Simulation summary

Co5Te6, (10-11) film, about 11 Å thick by HSE06 hybrid DFT => vacuum work function 4.7 eV